With r2SCAN+rVV10, we obtain for an F atom (bonded to 2 Mo of the surface) of the adsorbed product of the step WF5* → WF4* + F* (earlier: WF6 dissociates at its bond to F) on adsorbate-free Mo(110) (coverage 0.89 per nm²) (remark: the product may have lower forms) a shortest adsorbate–surface F–Mo distance of 2.10 angstrom, a longest F–Mo bond length to the surface of 2.16 angstrom and a height above the topmost non-hydrogen atom of the adsorbate-free surface of 1.6 angstrom.